First-principles data

Crystal, Symmetry, Method, Remark, Conduction-band effective mass [m_e]
CsCdN3O6, R3, r2SCAN, doubtful, 7.80